Computed values

1. amorphous SiO₂ surface with an OH density of 4.1 nm⁻², reaction O-H* + SiH3Me → O-SiH2Me* + H2 (SiH3Me = methylsilane), 1.45 nm² cell, gas at 10 Pa: transition-state theory on rev-vdW-DF2//r2SCAN+rVV10 (remark: this method missed its lab check on sticking probabilities; one patch of a glass that a learned potential made; the slab has a lower form) kB T² d ln k/dT for the reaction from the adsorbed state at 250 °C 1.33 eV, log10 of the surface reaction rate constant relative to the adsorbed state, k in s⁻¹, T = 250 °C -2.0, log10(k_−1/s⁻¹) for the reverse step at 250 °C -11.4, base-10 logarithm of the reactive sticking coefficient, 250 °C -13.5
2. InGaZnO₄ (amorphous), O atom (bonded to 3 In and 1 Ga; 3.65 Å from the defect) at an O vacancy holding one H (charge +1; as H on metal; the missing O was bonded to 2 In and 2 Zn; nearest metals In at 2.0 Å, Zn at 2.2 Å, Zn at 2.2 Å, In at 2.6 Å and Zn at 3.2 Å): LAK on r2SCAN geometries (remark: such values missed their lab check; a learned potential made the glass) C_Q (e²qQ/h) of ¹⁷O -4.12 MHz
3. HF on the monoclinic HfO₂(-111) facet, hydroxylated with 2.3 terminal and 2.3 bridging OH per nm² and carrying 2.3 H₂O per nm², coverage 0.76 per nm², intact: r2SCAN+rVV10 (remark: at best metastable, as a reacted form is lower in r2SCAN+rVV10) net Bader charge of the adsorbate -0.06 e, adsorption-induced change in vacuum level, ΔE_vac 0.36 eV
4. H-terminated Si(111) (one H per surface Si) after addition of 1.7 HCl per nm², recoil ejection of SiH2 from the surface, kick along the outward normal to the group SiH2 as a whole, which has 2 Si-Si bonds to the surface and whose Si lies 0.93 Å below the highest atom, 1.15 nm² cell at 0 K, one trajectory after a recoil of 6.658 eV: r2SCAN molecular dynamics net rise of the SiH₂ over the first 8.31 fs 0.53 Å, net rise of the SiH₂ over the first 17.41 fs 1.05 Å, net rise of the SiH₂ over the first 27.21 fs 1.51 Å, net rise of the SiH₂ over the first 41.74 fs 2.00 Å, net rise of the SiH₂ over the first 64.78 fs 2.54 Å